First-principles data

With DFT-r2SCAN, we obtain for the point defect Pb$_\text{Sb}$ (4-fold site) in Sb$_{4}$O$_{5}$Br$_{2}$ (space group P2$_{1}$/c) (6.25% Pb) a lattice constant a of 6.785 Å, a lattice constant b of 5.153 Å, a lattice constant c of 13.61 Å, a mean distance from the doped site to its 4 nearest neighbours of 2.471 Å and a change in volume per atom of 1.179 %.

Calculations on the point defect Ca$_\text{Sn}$ in α-tin(II) sulfide (space group Pnma) (1 in 16) with DFT-HSE06 yield a lattice constant a of 11.43 Å, a lattice constant b of 3.984 Å, a lattice constant c of 4.415 Å, a mean distance from the doped site to its 3 nearest neighbours of 2.793 Å and a change in volume per atom of -0.806 %.

Calculations on Li substituting for Mg in MgRuIrGe (space group F-43m) (1 in 8) with DFT-r2SCAN yield a lattice constant a of 6.037 Å, a mean distance from the doped site to its 8 nearest neighbours of 2.588 Å and a change in volume per atom of -0.938 %.

Calculations on Nb substituting for Co in PtCoO2 (space group R-3m) (1 in 7) with DFT-r2SCAN yield a lattice constant a of 2.853 Å, a lattice constant c of 18.19 Å, a mean distance from the doped site to its 6 nearest neighbours of 2.007 Å and a change in volume per atom of 4.032 %.

With DFT-r2SCAN, we obtain for VHf$_{2}$TaC$_{4}$ (space group R$\bar{3}$m) a lattice constant a of 3.170 Å and a lattice constant c of 30.89 Å.

Calculations on Sr substituting for Y in Y2Mo2O7 (space group Fd-3m) (1 in 8) with DFT-r2SCAN yield a lattice constant a of 10.30 Å, a mean distance from the doped site to its 8 nearest neighbours of 2.548 Å and a change in volume per atom of 0.961 %.

With r²SCAN+D3(BJ), we obtain for the point defect P$_\text{S}$ (site 4 of 10) in Hf$_{2}$Zr$_{2}$NbS$_{10}$ (space group P3m1) (1 in 30) a lattice constant a of 3.597 Å, a lattice constant c of 29.09 Å, a mean distance from the doped site to its 3 nearest neighbours of 2.552 Å and a change in volume per atom of -0.737 %.

With DFT-r2SCAN, we obtain for BaRh$_{2}$GeP (space group I4mm) a lattice constant a of 4.014 Å, a lattice constant c of 12.94 Å, a density of 7.117 g/cm³, a mean distance to the nearest neighbour of 2.563 Å and a shortest distance between two atoms of 2.312 Å.

Calculations on ordered HfS$_{0.5}$Te$_{1.5}$ (space group Pm) with r²SCAN+D3(BJ) yield a lattice constant a of 6.705 Å, a lattice constant b of 3.881 Å and a lattice constant c of 6.720 Å.

With DFT-r2SCAN, we obtain for the point defect Ru$_\text{Fe}$ in FePd$_{7}$ (space group Fm$\bar{3}$m) (1 in 4) a lattice constant a of 7.789 Å, a mean distance from the doped site to its 12 nearest neighbours of 2.772 Å and a change in volume per atom of 0.537 %.

Calculations on In$_{2}$Al$_{5}$P$_{4}$Sb$_{3}$ (space group Cm) with DFT-r2SCAN yield a lattice constant a of 13.82 Å, a lattice constant b of 4.152 Å, a lattice constant c of 12.46 Å and a β of the conventional cell of 95.92 °.

Calculations on WTi$_{2}$IrO$_{8}$ (space group Cmm2) with DFT-r2SCAN yield a lattice constant a of 6.613 Å, a lattice constant b of 6.648 Å and a lattice constant c of 5.863 Å.